DFT results

Q: What does r2SCAN+rVV10 shifted to the HSE06 gap give for C2H6P2S6 [No. 14]?
A: The refractive index at long wavelengths is 2.15, the electronic permittivity is 4.60, the refractive index at 589 nm is 2.25, the birefringence at long wavelengths is 0.224, the birefringence at 589 nm is 0.250 and the Abbe number is 13.

Q: What does r²SCAN give for Ga5Al2 [No. 15]?
A: The states at the Fermi level per eV per atom of its element (Ga 4s) is 0.094, the states at the Fermi level per eV per atom of its element (Ga 4p) is 0.26 and the states at the Fermi level per eV per atom of its element (Al 3p) is 0.21.

Q: What does r2SCAN+rVV10 shifted to the HSE06 gap give for Ca3Cu2O4I2 [No. 139]?
A: The calculated onset above band gap is 0.42 eV, the onset of direct absorption at 10 per μm is 2.67 eV, the direct absorption at 589 nm is 0.00 per μm and the efficiency of an ideal solar cell 0.5 μm thick by direct absorption is 11.1 %.

Q: What does r2SCAN+rVV10 give for LiTl4I5 [R-3m]?
A: The hole mass (in the ab plane) is 0.39 m_e and the hole mass (along c) is 0.38 m_e.